{"compound": "α-quartz SiO2(0001) with 9.7 geminal silanols per nm²", "system": "band of the O-H stretch of hydrogen-bonded OH bonded to Si (the lower in wavenumber of 2 such; one mode per cell) at the reacting site after the step O-H* + SiMe3(NMe2) → O-SiMe3* + HNMe2, 1.4 nm² supercell", "method": "DFT (PBEsol)", "remark": "such values missed their lab check in r2SCAN+rVV10; the product may have lower forms", "harmonic vibrational frequency [1/cm]": 3008}